Calculated properties

Q: What does HSEsol give for a (001)-oriented MnP-type FeAs surface (thickness t = 11.8 Å) (remark: not the ground state)?
A: The total magnetic moment per atom is 1.00 μ_B/atom.

Task: estimate the DFT (PBEsol) result for a (010)-oriented CsNa2H2F surface (space group Immm) (thickness t = 11.5 Å).
Answer: valence band maximum below the vacuum level 3.83 eV

Task: estimate the r²SCAN+D4 result for neutral hydrogen in an interstitial position (H_i) in CaAu2 (space group Imma) (calcium-rich, 24 atoms/cell).
Answer: formation energy 0.29 eV

Q: What does r²SCAN+D3(BJ) give for a neutral cadmium antisite on the tin site (Cd_Sn) in CdSnZnO3 (space group P2_1/m) (24 atoms per supercell, pure elements as reference)?
A: The formation energy is 1.39 eV.

Q: What does HSE06 hybrid DFT give for Sr2Pb4Te3Se3 (space group C2/m)?
A: The cell volume per atom is 32.9 Å^3/atom.

Task: estimate the DFT-LDA result for a (010)-oriented Ti2Mo2CN surface (space group Imm2) (thickness t = 6.3 Å) (remark: doubtful: it includes the strain energy of another functional's geometry).
Answer: specific surface energy 2.42 J/m²

Task: estimate the rVV10 result for a sheet of LiH2N (space group C2/c) (3 layers).
Answer: hole conductivity effective mass (directional harmonic mean) 0.915 m₀

Task: estimate the r2SCAN meta-GGA result for a neutral gallium antisite on the silicon site (Ga_Si) (site 2 of 2) in CuGaSi2O6 (space group R3) (40 atoms/cell).
Answer: average displacement of first-nearest-neighbor atoms away from the defect site 0.147 angstrom and largest displacement of a host atom 0.211 angstrom

Q: What does HSE06 hybrid DFT give for the (110) surface of IrCuO4 (space group I41md) (4.4 Å film)?
A: The workfunction is 7.62 eV.

Q: What does DFT (PBEsol) give for RuRh2Pd (space group P4/mmm)?
A: The stiffness matrix element C13 is 196.2 GPa, the stiffness matrix element C33 is 415.8 GPa, the stiffness matrix element C44 is 163.7 GPa, the VRH Poisson's ratio is 0.272, the isotropic aggregate VP is 6.158 km s⁻¹ and the isotropic aggregate VS is 3.445 km s⁻¹.

Q: What does r2SCAN meta-GGA give for HfTiRh6In4 (space group Amm2)?
A: The cell volume per atom is 16.3 Å^3/atom.

Task: estimate the HSE06+D3(BJ) result for substitutional cadmium on the zinc site (Cd_Zn) (next to 2 Br and 2 Cl) in ordered ZnCl1.5Br0.5 (space group Pmm2) (1 in every 8 substituted).
Answer: calculated largest Eg near the Fermi energy 4.291 eV and calculated HOMO-LUMO gap 4.291 eV

Q: What does optB88-vdW give for a sheet of MoSTe (space group Imm2) (1 layer)?
A: The calculated min. direct gap is 1.214 eV.

Q: What does HSE03 give for a (100)-oriented SrMgPtGa2 surface (space group Imm2) (thickness t = 4.4 Å) (remark: doubtful: it includes the strain energy of another functional's geometry)?
A: The specific surface energy is 0.82 J/m².

Task: estimate the DFT (PBEsol) result for ScAlInGaO6 (space group R3).
Answer: stiffness matrix element C44 87.45 GPa, highest zone-center phonon frequency of the computed cell 669.3 cm⁻¹, ScIn2GaO6–ScAl2GaO6 mixing energy (R3 endmembers as reference) -3.746 meV per atom, VRH Poisson's ratio 0.304, isotropic aggregate VP 7.589 km s⁻¹ and isotropic aggregate VS 4.029 km s⁻¹

Task: estimate the DFT (PBEsol) result for a neutral rubidium antisite on the cesium site (Rb_Cs) (site 2 of 2) in Cs2RbInI4 (space group P2/m) (32 atoms per supercell, pure elements as reference).
Answer: formation energy 0.10 eV